an extra Mo atom in hydrogenated amorphous silicon carbide (SiC:H) with 42% H (charge 0, mean over cells) was studied in r2SCAN (remark: the glass is a bond-switching model), where its net spin moment at the start of migration equals 0 μB, its minimum Mo–neighbour separation at the beginning of the migration path equals 1.70 angstrom and its host strain energy at the start of the migration path equals 5.05 eV.

An O atom (bonded to 4 Zn; 3.06 Å from the defect) at interstitial H (charge -1; as H on metal; nearest metals Ga at 1.6 Å, Zn at 2.1 Å, Zn at 3.0 Å, In at 3.2 Å and Zn at 3.3 Å) in In-Ga-Zn oxide (amorphous, 1:1:2 metal atomic ratio) was studied in r2SCAN (remark: such values missed their lab check; a learned potential made the glass; usually not the lowest form at this charge; includes a lasting rearrangement of the glass; the sign means little, as η is near 1), where its electric quadrupole coupling constant C_Q of the O-17 nucleus equals 1.14 MHz and its ηQ equals 0.92.

An In atom (neighbours O at 2.07, 2.12, 2.21, 2.23, 2.24 and 2.40 Å; nearest metal Ga at 3.03 Å; 2.66 Å from the defect) at interstitial H (charge +1; as a hydroxyl; nearest metals In at 2.7 Å, Ga at 2.9 Å, In at 2.9 Å, Ga at 3.2 Å and Ga at 3.3 Å) in amorphous In-Ga-Zn oxide (In:Ga:Zn = 1:2:1) was studied in r2SCAN (remark: not checked against measurements; a learned potential made the glass; includes a lasting rearrangement of the glass; without the cell's charged background, about 0.2 eV higher per unit of positive charge; with the core hole its sign may differ), where its initial-state chemical shift of the In 1s binding energy from its mean in the defect-free film equals 0.02 eV and its initial-state indium 1s core-electron binding energy minus that of the same atom without the defect equals -0.33 eV.

A Ga atom (bonded to 4 O; 3.14 Å from the defect) at an O vacancy holding one H (charge +1; as H on metal; the missing O was bonded to 2 In and 2 Zn; nearest metals Zn at 1.8 Å, In at 2.2 Å, Zn at 2.6 Å, In at 3.1 Å and Ga at 3.1 Å) in In-Ga-Zn oxide (amorphous, 3:1:1 metal atomic ratio) was studied in r2SCAN (remark: not checked against measurements; a learned potential made the glass; without the cell's charged background, about 0.2 eV higher per unit of positive charge; with the core hole its sign may differ), where its initial-state chemical shift of the Ga 1s binding energy from its mean in the defect-free film equals 0.07 eV and its initial-state gallium 1s core-electron binding energy minus that of the same atom without the defect equals -0.07 eV.

The reaction O-H* + Ti(NMe2)4 → O-Ti(NMe2)3* + HNMe2 (Ti(NMe2)4 = tetrakis(dimethylamido)titanium) on amorphous SiO2 with 4.1 OH/nm² (surface cell area 1.45 nm²) was studied in HSE06-D3(BJ)//r2SCAN+rVV10 (remark: not checked against measurements; one patch of a glass that a learned potential made; the slab has a lower form), where its energy change of reaction from isolated reactants to adsorbed products equals -1.40 eV, its ΔE_rxn (separated reactants → separated products) equals -1.42 eV and its product desorption energy equals -0.02 eV.

Interstitial O in wurtzite GaN [P63mc] (neutral, 1e20 defects/cm³) was studied in PBEsol (partly with r2SCAN force constants) + T-matrix and Boltzmann transport (remark: the same calculation in r2SCAN missed its lab check; rough, as an atom is too loosely held to be harmonic), where its lattice thermal conductivity perpendicular to the c axis at 300 K equals 98.1 W/(m K) and its c-axis lattice thermal conductivity κL at 300 K equals 85.4 W/(m K).

crystalline InGaZnO4 (R3m) containing 7.7×10²⁰ cm⁻³ of substitutional Sn on 6.25% of the In positions (layered Ga/Zn ordering, periodically repeated neutral impurities, r2SCAN lattice of the pure host crystal, spin-orbit coupling not included) was studied in LAK on r2SCAN geometries (remark: not checked against measurements), where its dopant scattering strength for electrons 1.09 eV from the band edge at scattering vector 0.60 Å⁻¹, as rms matrix element times cell volume equals 45 eV Å³.

The initial uptake of tricarbonyl(trimethylenemethane)ruthenium after the inhibitor ethanol (100 Pa; a full layer wherever it stays) on Cu2O(100) model of Cu native oxide with 5.6 bridging OH nm⁻² compared with amorphous SiO2 with 4.1 OH nm⁻² (at 10 Pa precursor) was studied in transition-state theory on optB88-vdW//r2SCAN+rVV10 (no better than guessing on published processes) (remark: r2SCAN+rVV10 missed its lab check on sticking probabilities; first steps on ideal surfaces, not a film's selectivity; one patch of a glass that a learned potential made; the limits are for a further step that takes 1 s or no time; the reference surface relaxed to a lower form; the slab has a lower form; this approach missed its lab check on selectivity; uptake on oxidised Cu may be too low), where its lower limit of log10(uptake rate on oxidized Cu / uptake rate on SiO2) at 250 °C equals -35.1, its lower limit of log10(uptake rate on oxidized Cu / uptake rate on SiO2) at 350 °C equals -29.3, its upper limit of lg(R_Cu,ox/R_SiO2) at T = 250 °C equals -32.9 and its upper limit of lg(R_Cu,ox/R_SiO2) at T = 350 °C equals -25.4.

SiF4 on the fully Si–H terminated Si(111) surface (adsorbed without dissociation, 0.87/nm²) was studied in HSE06-D3//r2SCAN+rVV10 (remark: not checked against measurements), where its Ead (negative values indicate attraction to the surface) equals -0.21 eV.

Within harmonic transition-state theory on rev-vdW-DF2, dissociation of adsorbed RhCl2 into adsorbed RhCl and an adsorbed Cl atom on Si-terminated MnP-type RhSi(011) (axes b < a < c) (remark: this method missed its lab check on barriers; no saddle was found on the path) is found to have a log₁₀(k_−1/s⁻¹), reverse step, per site with θ = 1 for each reacting adsorbate, T = 300 °C of 9.2.

Within rev-vdW-DF2//r2SCAN+rVV10, the reaction NH2* + OctPO3H2 → C8H18O3P* + NH3 (OctPO3H2 = octylphosphonic acid) on amorphous Si3N4 with 4.3 NH2 and 4.3 NH per nm² (2.33 nm² cell) (remark: not checked against measurements; its edge-sharing tetrahedra may be unusually reactive; one patch of a glass that a learned potential made; the slab has a lower form) is found to have a net reaction energy with reactants and products at infinite separation and the surface annealed of -1.35 eV.

the polar dissociation of an isolated Ru(CO)2(PF3) molecule to Ru(CO)(PF3)⁻ and CO⁺ by electron impact was studied in ωB97M-V//ωB97X-D3(BJ) (remark: not checked against measurements), where its minimum energy thermochemically required for the reaction at 0 K equals 14.20 eV.

Within r2SCAN, monoclinic (P21/c) HfO2 with Ba on 3.12% of the cation sites and compensating vacancies on 1.56% of the O sites (stress-free, one quasi-random Hf31BaO63 cell) (remark: not checked against measurements) is found to have a total energy relative to the ferroelectric orthorhombic phase (Pca21) of -45.0 meV per formula unit.

La7Pt3 intermetallic [P63mc] (r2SCAN-optimized geometry) was studied in r2SCAN + Boltzmann transport with a constant relaxation time (remark: this method missed its lab check on Hall coefficients for a constant mean free path; the mean Hall coefficient's sign depends on the scattering that is assumed), where its ordinary Hall effect (OHE) coefficient in a weak a-axis magnetic field at 295 K (negative for electrons) equals 8.70 ×10⁻¹⁰ m³/C, its 295 K low-field ordinary Hall coefficient (B along c, electrons negative, holes positive) equals -8.47 ×10⁻¹⁰ m³/C and its low-field ordinary Hall constant at 295 K, averaged over field directions (positive if hole-like) equals 2.98 ×10⁻¹⁰ m³/C.

the strontium–osmium neutral-atom pair in isolation (lowest of the calculated electronic states) was studied in scalar-relativistic r2SCAN, where its highest occupied one-electron energy level at an internuclear separation of 0.35 Å equals -3.31 eV, its highest occupied one-electron energy level at an internuclear separation of 0.4 Å equals -3.77 eV, its highest occupied one-electron energy level at an internuclear separation of 0.45 Å equals -3.81 eV, its highest occupied one-electron energy level at an internuclear separation of 0.5 Å equals -4.10 eV, its highest occupied one-electron energy level at an internuclear separation of 0.6 Å equals -3.63 eV and its highest occupied one-electron energy level at an internuclear separation of 0.7 Å equals -3.71 eV.

The reaction B-N + H2 → B-H + H-N of one molecule with one B-N bond in a-SiBCN (8 at.% H, Si28B24N54C8H10 supercell) (cleaving one typical 1.46 Å bond, attacked B center with 2 N and 1 C ligands, leaving N linked to 2 B and 1 Si, angles to the bond at the leaving atom 113° and 137°) was studied in PBE0-D3(BJ) on r2SCAN+rVV10 geometries (remark: barely checked against measurements; the glass is a bond-switching model; other bonds change too; this glass's gap and easiest reactions may be those of defects; probably about 0.2 eV too low, to judge by coupled cluster on molecules), where its reaction barrier measured from the free molecule and the empty glass equals 1.66 eV and its barrier to reaction from the molecule's energetically most favourable state beside the bond equals 1.84 eV.

the reaction of the HF2⁻ anion with SiF3–GeH3 (model compound for SiGe) that cleaves the Si–Ge linkage in water (with 3 extra explicit water molecules and 1 M etchant, via an associative route) was studied in r2SCAN-D4/SMD//B3LYP-D4 (remark: this method missed its lab check), where its Gibbs free energy of the reactant complex relative to the separated reactants at 25 °C equals 19.2 kJ/mol, its Gibbs free energy change at 25 °C from the separated reactants to transition state 1 (Si-F bond-forming step) equals 21.7 kJ/mol, its relative Gibbs energy of intermediate 1 (adduct, 25 °C, separated reactants = 0) equals -17.4 kJ/mol, its ΔG(separated reactants → TS2) for Si–F bond formation with transfer of H at 25 °C equals -3.5 kJ/mol, its relative free energy at 25 °C of the adduct formed as the second intermediate, with the sum of the isolated reactants set to zero equals -20.8 kJ/mol and its free energy of the third transition state (Si-Ge bond breaking) with respect to the isolated reactants at 25 °C equals 15.0 kJ/mol.

Within r2SCAN+rVV10, the coincidence interface of tetragonal MoSi2(110) with Ti-terminated TiN(111) (commensurate 4:9 interface supercell, rotated 0.1°, TiN strained 0.9%/0.6%) (remark: the same calculation in r2SCAN missed its lab check; an idealized interface) is found to have a work of adhesion of 4.85 J/m^2.

Br⁻ formation from gaseous SnFBr by electron-induced ion-pair dissociation, leaving SnF⁺ was studied in B2GP-PLYP-D3(BJ)//ωB97X-D3(BJ) (remark: not checked against measurements), where its minimum energy thermochemically required for the reaction at 0 K equals 7.47 eV.

Within ωB97M-V//ωB97X-D3(BJ), the gas-phase dissociative electron attachment e⁻ + Ga(iPr)3 → Ga(iPr)2 + iPr⁻ (remark: not checked against measurements) is found to have a minimum energy thermochemically required for the reaction at 0 K of 3.05 eV.

HBr/t-MoSi2(112) (Si-terminated) was studied in detailed balance with unit sticking on rev-vdW-DF2 (remark: this method missed its lab check on binding energies), where its log10(k_des/s⁻¹) at 200 °C equals 11.4, its log10(k_des/s⁻¹) at 300 °C equals 11.9 and its log10(k_des/s⁻¹) at 400 °C equals 12.1.

The reaction Cl* + H* → HCl(g) (recombinative desorption) with one atom from each of two neighbouring top atoms that aren't dimerised (GeH-Cl and GeH-H) on otherwise H-covered Ge(001)-2×1 (2.56 nm² cell) was studied in HSE06-D3(BJ)//r2SCAN+rVV10 (remark: not checked against measurements), where its energy of reaction to the separated products equals 0.58 eV, its reaction energy to the adsorbed products, before desorption equals 0.39 eV and its E_des of the gaseous product equals 0.19 eV.

Within harmonic transition-state theory on rev-vdW-DF2, the decomposition of adsorbed Al(CH3CH(CH2)CH3)3Cl to adsorbed Al(CH3CH(CH2)CH3)2Cl and adsorbed CH3CH(CH2)CH3 on Al3Sc(111) terminated by both Al and Sc (remark: this method missed its lab check on barriers) is found to have a log10 of the forward rate constant in s⁻¹ at 200 °C of 4.8, a log10 of the forward rate constant in s⁻¹ at 300 °C of 6.2, a log10 of the forward rate constant in s⁻¹ at 400 °C of 7.2 and a log₁₀(k_−1/s⁻¹), reverse step, per site with θ = 1 for each reacting adsorbate, T = 300 °C of -0.6.

cesium copper sulfide (CsCu4S3) [P4/mmm] (r2SCAN-optimized geometry) was studied in r2SCAN, where its ⟨vF⟩ equals 2.53 ×10⁵ m/s.

Al(N(CH3)2)2 → Al(N(CH3)2) + N(CH3)2 (all species adsorbed, RhAl(110), Al/Rh termination) was studied in harmonic transition-state theory on r2SCAN+rVV10//rev-vdW-DF2 (remark: the same calculation in rev-vdW-DF2 missed its lab check on barriers), where its log10 of the forward rate constant in s⁻¹ at 200 °C equals 6.8, its log10 of the forward rate constant in s⁻¹ at 300 °C equals 8.1, its log10 of the forward rate constant in s⁻¹ at 400 °C equals 9.0 and its log₁₀(k_−1/s⁻¹), reverse step, per site with θ = 1 for each reacting adsorbate, T = 300 °C equals 9.4.

Within LDA, layered h-AlN (constrained flat) with 16.7% B on the cation sublattice and the dopants successively filling adjacent c-planes (relaxed lattice, Al40B8N48 simulation cell) (remark: not checked against measurements) is found to have a ΔE relative to wurtzite of 336.9 meV per formula unit.

a single Ru adatom on the Cu_0.75Pb_0.25 top layer of Cu(111) was studied in transition-state theory on RPBE with r2SCAN+rVV10's prefactor (remark: not checked against measurements; the adatom is metastable, as it's lower once it enters or rearranges the surface; functionals disagree on its spin; the added element's arrangement is assumed), where its Γ_hop per path in the easiest direction at 25 °C equals 0.17 s⁻¹, its Γ_hop per path in the easiest direction at 100 °C equals 77 s⁻¹, its Γ_hop per path in the easiest direction at 250 °C equals 81000 s⁻¹ and its Γ_hop per path in the easiest direction at 400 °C equals 3.9e+06 s⁻¹.

the gas-phase dissociation Rh(NH2)(chd)⁺ → Rh(chd)⁺ + NH2 (chd: 1,3-cyclohexadiene) was studied in ωB97M-V//ωB97X-D3(BJ) (remark: not checked against measurements), where its energy change on dissociation at 0 K equals 2.18 eV.

Within r2SCAN, an O atom (bonded to 1 In, 1 Ga and 1 Zn; 3.24 Å from the defect) at interstitial H (charge +1; as a hydroxyl; nearest metals In at 2.3 Å, Zn at 2.4 Å, Zn at 2.4 Å, Ga at 2.7 Å and In at 2.8 Å) in amorphous InGaZnO4 quenched at 3 K/ps (remark: such values missed their lab check; a learned potential made the glass; includes a lasting rearrangement of the glass) is found to have an electric quadrupole coupling constant C_Q of the O-17 nucleus of 5.67 MHz and a ηQ of 0.61.

The H_{i}-Mg_{Hf} associate in m-HfO2 (charge state -1) was studied in r2SCAN, where its Bader charge of one Hf atom 2.9 Å from the defect center equals 2.64 e, its Bader charge of one O atom 3.0 Å from the defect center equals -1.37 e, its Bader charge of one Hf atom 3.1 Å from the defect center equals 2.65 e, its O QTAIM charge (single atom, 3.2 Å from the defect centre, lower-valued of 2 site types there) equals -1.36 e, its Bader charge on a single O atom at 3.2 Å from the defect centre, the higher of 2 distinct values there equals -1.30 e and its Bader charge of one O atom 3.3 Å from the defect center equals -1.29 e.

A vacancy of Al next to interstitial H in theta-Al2O3 [C2/m] (in its lowest form at each charge) was studied in HSE06 (remark: not checked against measurements), where its change in charged-state formation energy at EF = VBM, q = -2, hydrostatic ΔV/V = -1.5% equals -40 meV, its change in charged-state formation energy at EF = VBM, q = -2, hydrostatic ΔV/V = +1.5% equals 24 meV, its change in defect formation energy at -2% biaxial strain in the (001) plane for charge state -2, with the Fermi level at the VBM equals -479 meV, its change in defect formation energy at +2% biaxial strain in the (001) plane for charge state -2, with the Fermi level at the VBM equals 369 meV, its ΔE^f (q = -2, EF = Ev, σ ∥ [100], ε = -1%) equals 36 meV and its ΔE^f (q = -2, EF = Ev, σ ∥ [100], ε = +1%) equals -39 meV.

Within r2SCAN, layered hexagonal (held flat) AlN with Lu on 33.3% of the cation sites (clamped to the wurtzite phase's (0001) plane at -3% biaxial strain, one quasi-random Al32Lu16N48 cell) (remark: not checked against measurements) is found to have a total energy relative to the wurtzite-structure film of 526.4 meV per formula unit.